GGA-PBEsol run on H diffusion along the Σ9 (221)[1-10] symmetric tilt grain boundary in bcc Mo (remark: the same calculation in r2SCAN missed its lab check) finished: segregation energy referenced to the solute's lowest-energy site in bulk Mo (negative values favor segregation) = -0.92 eV